Calculations on TiTaO4 (I41md) with WC yield a total magnetic moment per atom of 0.16 μ_B/atom. With GGA-PBEsol, we obtain for MoPt2Se4Te2 (No. 164) a total magnetic moment per atom of 0.00 μ_B/atom. With r²SCAN, we obtain for Fe5Ga (Cmmm) (-0.8% biaxial strain in the (001) plane) a total magnetic moment per atom of 2.18 μ_B/atom. Calculations on BaCe2Se3 (No. 164) with HSE06 yield a total magnetic moment per atom of 0.50 μ_B/atom. With PBEsol+SOC, we obtain for NdInOSe2 (No. 129) (at 4.5 GPa) a total magnetic moment per atom of 0.56 μ_B/atom. With PBEsol+SOC, we obtain for Pb2FeO2F2 (No. 139) a total magnetic moment per atom of 0.49 μ_B/atom. With HSE06, we obtain for VCr3SeS5 (No. 1) (remark: not the ground state) a total magnetic moment per atom of 1.10 μ_B/atom. With r²SCAN, we obtain for CoRh2Au (No. 119) a total magnetic moment per atom of 1.04 μ_B/atom. With optB88-vdW, we obtain for Ba2FeTaO6 (No. 225) (on the lattice of Ba2AlTaO6) a total magnetic moment per atom of 0.48 μ_B/atom. Calculations on MnSn (P213) with optB86b-vdW yield a total magnetic moment per atom of 1.48 μ_B/atom. With GGA-PBEsol, we obtain for TiRuAl2 (Fm-3m) a total magnetic moment per atom of 0.11 μ_B/atom. With SCAN+rVV10, we obtain for Ti2Mn2Ru (No. 166) (remark: doubtful) a total magnetic moment per atom of 0.85 μ_B/atom. Calculations on Ti6Mn4FeRu (No. 139) with optB88-vdW yield a total magnetic moment per atom of 0.15 μ_B/atom. Calculations on Ti3Cu4 (No. 139) (+2% biaxial strain in the (001) plane, other dimensions held) with HSE06 yield a total magnetic moment per atom of 0.08 μ_B/atom. With r²SCAN+SOC, we obtain for CrHfAs2 (No. 164) (-2% biaxial strain in the (0001) plane) a total magnetic moment per atom of 0.00 μ_B/atom. Calculations on Fe6BSiGe (No. 174) with HSE06 yield a total magnetic moment per atom of 1.64 μ_B/atom. With TM, we obtain for RhCo5 (P4/mmm) a total magnetic moment per atom of 1.59 μ_B/atom. With r²SCAN+SOC, we obtain for NiMoF6 (No. 148) a total magnetic moment per atom of 0.00 μ_B/atom. With rMGGAC, we obtain for HfMo3S5Te3 (No. 156) a total magnetic moment per atom of 0.05 μ_B/atom. With GGA-PBEsol, we obtain for MnNi3Ga2 (No. 164) a total magnetic moment per atom of 0.64 μ_B/atom. Calculations on Fe3Se4 (No. 227) (at 5 GPa) with SOGGA11 (remark: doubtful) yield a total magnetic moment per atom of 0.24 μ_B/atom. As measured, Fe3Se4 (ordered NiAs type, C2/m) at ambient pressure has a saturation moment per atom of 0.0986 μB. Calculations on Sc3Mn2Pd (P4/mmm) with HSE06 yield a total magnetic moment per atom of 1.34 μ_B/atom. With LDA, we obtain for CeHI2 (No. 194) a total magnetic moment per atom of 0.25 μ_B/atom. With r²SCAN, we obtain for SmIrPt (No. 74) (on the lattice of LaIrPt) (remark: doubtful: the cell isn't fully relaxed) a total magnetic moment per atom of 1.85 μ_B/atom.